Simulation summary

With DFT-HSE06, we obtain for the complex formed by carbon at the oxygen position and tungsten at the hafnium position (CO–WHf) in monoclinic HfO2 in P21/c (ground-state configuration in each charge state) (remark: the supercell may bias an open shell's anisotropy; its two charges lie on unlike sites or axes; not checked against measurements) a CTL (0/-1) referenced to the valence band edge, cell volume changed hydrostatically by -1.5% of 4.275 eV, a CTL (0/-1) referenced to the valence band edge, cell volume changed hydrostatically by +1.5% of 4.140 eV, a CTL (0/-1) referenced to the valence band edge, -2% in-plane biaxial strain on (001) of 4.236 eV, a CTL (0/-1) referenced to the valence band edge, +2% in-plane biaxial strain on (001) of 4.199 eV, a CTL (0/-1) referenced to the valence band edge at -1% strain, uniaxial loading along [100] of 4.248 eV and a CTL (0/-1) referenced to the valence band edge at +1% strain, uniaxial loading along [100] of 4.146 eV.